First-principles data

Within SCAN, AlNaRbCsH$_6$ [F$\bar{4}$3m] (under biaxial strain of -0.5% in the (001) plane) is found to have a calculated direct band gap of 3.196 eV.
Within DSH, Na2SrGeI6 [R3] (on the lattice of Na2SrSnI6) is found to have a calculated energy gap of 4.61 eV.